r2SCAN+rVV10 gives the removal of one surface atom as IrF6(g) on Ir(100) surface carrying 10.2 adsorbed fluorine atoms per nm², with no termination before adsorption (1.18 nm² cell) (remark: not checked against measurements; an upper bound) a removal energy (at the easiest site found, with any ligands taken from the surface) of 6.42 eV.
rev-vdW-DF2 predicts that the band of the bend of OH bonded to two Zn (mixed with the bend of OH bonded to Ga; the higher in wavenumber of 2 such; one mode per cell) at the reacting site after the step O-H* + O-ZnEt* → (O)2Zn* + C2H6 (earlier: ZnEt2 binds at O-H and loses Et as C2H6) on amorphous InGaZnO4 with 6.9 OH per nm² (1.2 nm² cell) (remark: not checked against measurements; one small patch, and a learned potential made the glass; the product may have lower forms) has an infrared intensity (per cell, field normal to the surface) of 2.0 km/mol.
transition-state theory with Eckart tunneling on r2SCAN-D4//ωB97X-D3(BJ) predicts that the ligand redistribution MoH3Cl2(g) + SiH4(g) → MoH4Cl(g) + SiH3Cl(g) (remark: not checked against measurements; a lower saddle may exist) has a log10 of the rate constant in cm³ molecule⁻¹ s⁻¹ (100 °C, high-pressure limit) of -22.6, a log10 of the rate constant in cm³ molecule⁻¹ s⁻¹ (200 °C, high-pressure limit) of -20.6, a log10 of the rate constant in cm³ molecule⁻¹ s⁻¹ (300 °C, high-pressure limit) of -19.3 and a log10 of the rate constant in cm³ molecule⁻¹ s⁻¹ (400 °C, high-pressure limit) of -18.3.
DD-PBE0 on HSE06 geometries gives the vacancy-beryllium pair (v_N–Be_Al) in wurtzite AlN (charge +1, spin 1/2, about Cs symmetry, nucleus: Al with 4 N at 1.88 to 1.91 Å, 3.0 Å from the atom with the most spin, mean of 2 alike) (remark: the isotropic part lacks core polarization) an isotropic ²⁷Al hyperfine coupling a of 10.2 MHz and an axial ²⁷Al hyperfine coupling b (A∥ = a + 2b) of 0.84 MHz.
r2SCAN+rVV10 predicts that the band of the O-H stretch of hydrogen-bonded OH bonded to Si (one mode per cell) at the reacting site before the step Zn-O-H* + Hf(NMe2)4 → Zn-O-Hf(NMe2)3* + HNMe2 (earlier: ZnMe2 binds at O-H and loses Me as CH4, then H2O replaces the grafted group's Me with OH, releasing CH4) on α-cristobalite SiO2(101) slab bearing 4.9 single silanols (≡Si-OH) per square nanometer of surface (1.6 nm² cell) (remark: such values missed their lab check in r2SCAN+rVV10) has a harmonic wavenumber of 2988 cm-1 and a harmonic wavenumber with D in place of H of 2187 cm-1.
HSE gives the lanthanum-fluorine pair (La_Hf–F_O) in m-HfO2 (charge +1, spin 1/2, on the O site with 3 Hf at a mean 2.08 Å, about C1 symmetry, nucleus: O with 1 O at 2.09 Å and 4 Hf at 2.21 to 2.46 Å, 2.09 Å from the atom with the most spin) a net p spin on the atom (in its PAW sphere) of 0.388 electrons.
r²SCAN predicts that an In atom (bonded to 6 O; 2.79 Å from the defect) at interstitial H (charge -1; as a hydroxyl; nearest metals Zn at 2.5 Å, Zn at 2.7 Å, In at 2.8 Å, In at 2.8 Å and In at 3.0 Å) in a-In-Zn-O (cation ratio In:Zn = 1:1) (remark: not checked against measurements; a learned potential made the glass; it may ionize in a larger cell; metals trap two of the electrons, and in HSE06 such forms are almost never as stable as charge +1; without the cell's charged background, about 0.2 eV higher per unit of positive charge; with the core hole its sign may differ) has an initial-state In 1s binding-energy shift (relative to its element's mean in the defect-free film) of -0.30 eV and an initial-state In 1s binding-energy shift (relative to the same atom without the defect) of 0.10 eV.
G0W0@ωB97X-D3(BJ)//ωB97X-D3(BJ) gives gaseous Nb(tBu)F4 (name: (tert-butyl)tetrafluoroniobium) (remark: not checked against measurements) a binding energy of occupied level 19 (counted from the highest, with levels of like energy grouped) of 23.0 eV, a binding energy of occupied level 20 (counted from the highest, with levels of like energy grouped) of 25.9 eV, a binding energy of occupied level 21 (counted from the highest, with levels of like energy grouped) of 35.3 eV and a binding energy of occupied level 22 (counted from the highest, with levels of like energy grouped) of 36.2 eV.
rev-vdW-DF2 gives MoO(PhEt) adsorbed on Mo(321) precovered with 13.2 O per nm² (1.67 nm² cell, PhEt: ethylbenzene) (remark: the layer has a lower arrangement that the search missed) a net Bader charge on the adsorbate of -0.31 e, a work function change on adsorption of -0.96 eV and a highest harmonic wavenumber of the adsorbate of 3118 cm-1.
transition-state theory on rev-vdW-DF2//r2SCAN+rVV10 gives the etch step (*N)2(*NH)SiF + HF(g) → (*N)(*NH)SiF2 + *NH (HF breaking the Si-N back bond (to *N), with a neighbouring group of the surface as the proton's relay) on β-Si3N4(0001) with 6.0 OH and 6.0 NH per nm² (1.50 nm² cell) (remark: r2SCAN+rVV10 missed its lab check on barriers; a higher saddle may lie on the way; a lower path may exist; the surface is metastable, as it has a lower form) a log10 of the rate of crossing the barrier in s⁻¹ (from the gas at 1 Torr, per free site, 25 °C) of -26.4, a log10 of the rate of crossing the barrier in s⁻¹ (from the gas at 1 Torr, per free site, 250 °C) of -13.9, a log10 of the rate of crossing the barrier in s⁻¹ (from the gas at 1 Torr, per free site, 600 °C) of -7.2, a log10 of the rate constant of crossing the barrier in s⁻¹ (from the adsorbed state, 25 °C) of -25.5, a log10 of the rate constant of crossing the barrier in s⁻¹ (from the adsorbed state, 250 °C) of -9.1 and a log10 of the rate constant of crossing the barrier in s⁻¹ (from the adsorbed state, 600 °C) of -0.4.
collision-limit rate theory on ωB97M-V//ωB97X-D3(BJ) gives the gas-phase protolysis Sc(OH)2Br + H2O → Sc(OH)3 + HBr (remark: this method missed its lab check on rates; no saddle was found, and the real rate may be far lower; a structure keeps a stray imaginary mode) a log10 of an upper bound on the reaction probability per collision (100 °C, high-pressure limit) of -7.4, a log10 of an upper bound on the reaction probability per collision (200 °C, high-pressure limit) of -5.9, a log10 of an upper bound on the reaction probability per collision (300 °C, high-pressure limit) of -4.9 and a log10 of an upper bound on the reaction probability per collision (400 °C, high-pressure limit) of -4.2.
HSE06 + transition-state theory with a kT/h prefactor gives a regular Si-O bond near the interface of SiO2-covered Si0.5Ge0.5(001) strained to the Si lattice constant (0.6 Å into the Si0.5Ge0.5 from interface 1, total charge 0, reaction: Si-O + NH3 → Si-NH2 + H-O) (remark: one path at one site in one model; the bonds that change differ from those named; not checked against measurements) a log10 of the zero-point-corrected forward rate per second (at 125 °C) of -6.3 and a log10 of the zero-point-corrected forward rate per second (at 400 °C) of 1.8.
HSE gives platinum at the indium position in cubic Al3InAs4 [P-43m, no. 215] (an ordered alloy) a distance from the Pt atom to its nearest neighbour, As (charge +1) of 2.43 Å, a displacement of the Pt atom from the lattice site (charge +1) of 0.14 Å, a distance from the Pt atom to its nearest neighbour, As (charge 0) of 2.47 Å, a displacement of the Pt atom from the lattice site (charge 0) of 0.01 Å, a distance from the Pt atom to its nearest neighbour, As (charge -1) of 2.44 Å and a displacement of the Pt atom from the lattice site (charge -1) of 0.19 Å.
G0W0@r2SCAN + r2SCAN relaxation energies gives interstitial manganese in tetragonal HfSiO4 [I41/amd, no. 141] (remark: a lower state may be missing; less sure for a partly filled d or f shell; a charge may not be stable; the host's gap may be too narrow; not converged with the cell's size; not checked against measurements) a transition level above valence band (-2/-3) of 6.58 eV.
harmonic transition-state theory on optB88-vdW//rev-vdW-DF2 predicts that the reaction Mo(N(CH3)2)4(NH3)* → Mo(N(CH3)2)3(NH3)* + N(CH3)2* on Mo/N-terminated β-Mo2N(001) (remark: the same calculation in rev-vdW-DF2 missed its lab check on barriers; only an estimate, as no saddle converged) has a log10 of the forward rate constant in s⁻¹ (200 °C) of 11.5, a log10 of the forward rate constant in s⁻¹ (300 °C) of 11.7, a log10 of the forward rate constant in s⁻¹ (400 °C) of 11.9 and a log10 of the backward rate constant in s⁻¹ (300 °C, per site at unit coverages) of -1.1.
r2SCAN + Landauer transport gives the F-containing symmetric tilt CSL boundary Σ13 (431)[-111] in fcc-Cu (substituting for Cu, 3.07 solute atoms per nm²) (remark: this method missed its lab check on pure metals' clean boundaries; may not be converged) a specific resistance added to the clean boundary's of 0.319 fΩ m², a specific resistance of 0.461 fΩ m², a mean electron reflection probability of 34.8 % and a Landauer conductance per area of 0.7543 ×10¹⁵ S/m².
HSE06 on r2SCAN geometries predicts that a Zn atom (bonded to 4 O; 3.43 Å from the defect) at an O vacancy holding one H (charge -1; as H on metal; the missing O was bonded to 3 In and 1 Zn; nearest metals In at 2.2 Å, In at 2.2 Å, Zn at 2.3 Å, In at 2.3 Å and In at 3.1 Å) in amorphous In-Zn oxide (In:Zn = 1:2) (remark: such values missed their lab check; a learned potential made the glass; it may ionize in a larger cell; metals trap two of the electrons, and in HSE06 such forms are almost never as stable as charge +1) has a quadrupole coupling C_Q of ⁶⁷Zn of -26.8 MHz.
r2SCAN+rVV10 + harmonic transition-state theory on rescaled r2SCAN geometries and vibrations predicts that interstitial sulfur diffusion in trigonal Al3Ni2 [P-3m1, no. 164] (at rest S takes a site of Ni and pushes that atom out, in the fastest direction, within the (001) plane, under 1 bar of S2, as if the solution stayed dilute and no compound formed) (remark: not checked against measurements; the lowest interstitial has a host atom off its site, which may take a high barrier to reach; in the undisturbed crystal it would dissolve less, bind to vacancies more strongly and perhaps move faster; one saddle of the network is mostly a move of host atoms, with an assumed prefactor; reaching this path from the most stable site may cost more) has a log10 of the permeability in atoms/(m s) (100 °C) of 0.0, a log10 of the permeability in atoms/(m s) (400 °C) of 7.9 and a log10 of the permeability in atoms/(m s) (800 °C) of 11.5.
DD-PBE0 on HSE06 geometries gives the oxygen-manganese pair (O_N–Mn_Ga) in wurtzite GaN (charge 0, spin 5/2, about Cs symmetry, nucleus: Ga with 4 N at 1.90 to 1.96 Å, 3.19 Å from the atom with the most spin, mean of 2 alike) (remark: the isotropic part lacks core polarization) an isotropic ⁶⁹Ga hyperfine coupling a of 10.2 MHz and an axial ⁶⁹Ga hyperfine coupling b (A∥ = a + 2b) of 0.64 MHz.
r2SCAN + harmonic transition-state theory gives an O vacancy near the interface in HfO2/SiO2/Si(110) (0.4 Å into the amorphous SiO2 from interface 3, the second interface of SiO2 with HfO2, total charge 0, reaction: Si-Si + H2 → Si-H + H-Si) (remark: one path at one site in one model; the reactants have a lower arrangement; only H's modes are counted; no tunnelling; not checked against measurements) a kinetic isotope effect on the forward rate, hydrogen over deuterium (at 125 °C) of 2.7 and a kinetic isotope effect on the forward rate, hydrogen over deuterium (at 400 °C) of 2.3.
r²SCAN gives Na migration by the interstitial mechanism in Mo3Si [Pm-3n] a Bader charge of Na (in the lowest state) of 0.66 e, a magnetic moment of Na (in the lowest state) of 0 μB, a relaxation volume (in the lowest state) of 20.1 Å³, a shortest Na-Mo distance (in the lowest state) of 2.23 Å and a shortest Na-Si distance (in the lowest state) of 2.41 Å.
LAK on r2SCAN geometries predicts that an In atom (bonded to 6 O; 3.88 Å from the defect) at an O vacancy holding one H (charge -1; as H on metal; the missing O was bonded to 4 In; nearest metals In at 2.0 Å, In at 2.3 Å, In at 2.3 Å, In at 2.3 Å and In at 3.6 Å) in a-In-Ga-O (cation ratio In:Ga = 3:1) (remark: such values missed their lab check, which had only other elements; a learned potential made the glass; it may ionize in a larger cell; metals trap two of the electrons, and in HSE06 such forms are almost never as stable as charge +1; the sign means little, as η is near 1) has a quadrupole coupling C_Q of ¹¹⁵In of -211 MHz.
r2SCAN+rVV10 gives copper at the coincidence interface joining Ir(111) to a graphene bilayer (one solute atom per 0.83 nm², matched at 13:16 surface cells, rotated by 13.9°, graphene strained by -0.5% and -0.5%) (remark: not checked against measurements; an idealized interface, with no sites tried inside the graphene) a segregation energy from a substitutional site in bulk Ir (negative if bound) (most stable site) of -0.37 eV.
r2SCAN+rVV10 gives tetragonal (P42/nmc) HfO2 with Y on 6.25% of the cation sites, Gd on 6.25% of the cation sites and compensating vacancies on 3.12% of the O sites (stress-free, one quasi-random Hf28Y2Gd2O62 cell) (remark: the tetragonal cell is distorted, and is tetragonal only on average) a mean bond length of O of 2.153 Å.
r2SCAN+rVV10 on rescaled rev-vdW-DF2 geometries predicts that an atomic N adlayer on the Si-terminated ZrSi2(021) surface (axes c < a < b, 4.9 N atoms/nm²) (remark: the same calculation in rev-vdW-DF2 missed its lab check on pure metals) has a mean adsorption energy per N atom (N taken from gaseous NH3 minus 3/2 H2, negative if exothermic) of 0.01 eV.
HSE06-D3//r2SCAN+rVV10 predicts that Ta(NtBu)(NEt2)3 adsorbed on Si(110), with one H on each top Si atom (coverage 0.60 per nm², intact) (remark: not checked against measurements) has an adsorption energy (negative if bound) of -0.96 eV.
r2SCAN with semicore states gives a Zn atom (bonded to 4 O at 1.92 to 2.02 Å) (the lower in coupling of 2 such) in a-In-Zn-O (cation ratio In:Zn = 1:5) (defect-free, quenched sample 5) (remark: such values missed their lab check; a learned potential made the glass) a quadrupole coupling C_Q of ⁶⁷Zn of -18.9 MHz.
ωB97X-D3(BJ) gives an intermediate in the gas-phase formation of SnClF and SiClF3 from SnCl2 and SiF4 via ligand exchange (singlet, with both the old and the new bonds) a Si-Cl distance (bond that the reaction forms) of 2.20 Å and a Si-Cl Mayer bond order (bond that the reaction forms) of 0.81.
LDA on r2SCAN+rVV10 geometries gives the short-circuited W(110)/Pca2_1-ZrO2(001)/W(110) heterostructure (8 cation planes thick, bcc W strained to fit the film, abrupt single-domain model, polarization counted from cubic fluorite, with 1/2 O removed and 1/2 N added for each outermost cation at its top interface, polarized away from the top interface) (remark: not checked against measurements) an out-of-plane electric field in the film (negative if it opposes the polarization) of 2.2 MV/cm.
LAK on r2SCAN geometries predicts that a Ga atom (bonded to 4 O at 1.81 to 1.85 Å) in amorphous Ga2O3 (defect-free, quenched sample 7) (remark: such values missed their lab check; a learned potential made the glass) has a quadrupole coupling C_Q of ⁷¹Ga of -9.1 MHz.
r²SCAN gives O-doped InAlP2 (P4̅m2), 6.25% O_P, 1.4×10²¹ cm⁻³ (ordered alloy, periodic array of neutral dopants, at the undoped r2SCAN lattice, no spin-orbit coupling) (remark: not checked against measurements) a theoretical mean energy of the second-lowest majority-spin impurity band in the gap (above the valence band edge) of 2.03 eV, a theoretical bottom of the second-lowest majority-spin impurity band in the gap (above the valence band edge) of 1.90 eV, a theoretical top of the second-lowest majority-spin impurity band in the gap (above the valence band edge) of 2.25 eV, a filling of the second-lowest majority-spin impurity band in the gap of 0.0 %, a share on O of the second-lowest majority-spin impurity band in the gap of 3 % and a share on O's neighbors of the second-lowest majority-spin impurity band in the gap of 50 %.
r²SCAN gives cleavage through a sheet of Sn on Si sites in the (111) plane of CoSi2 [Fm-3m] (fluorite-type structure, 2.05 Sn per nm² or 1 per 4 primitive cells of the plane, neutral cell, cut between atomic planes 1.53 Å apart, with Si outermost on both sides) a traction (at a rigid opening of 0.25 Å) of 23.8 GPa, a traction (at a rigid opening of 0.45 Å) of 26.6 GPa, a traction (at a rigid opening of 0.65 Å) of 24.5 GPa, a traction (at a rigid opening of 0.9 Å) of 19.4 GPa, a traction (at a rigid opening of 1.4 Å) of 7.92 GPa and a traction (at a rigid opening of 2.2 Å) of 1.96 GPa.